pristine (111) facet of Ni, ordered monolayer of the phosphonic acid C18H39O3P (R-PO(OH)2 → RPO3* + H2, R = octadecyl), 3.21 molecules per nm², 1 per cell by r2SCAN+rVV10 on rev-vdW-DF2 geometries (remark: not checked against measurements; uncertain by about 0.2 μB) => adsorption-induced change in the spin magnetic moment of the ferromagnetic slab 0.4 μB per molecule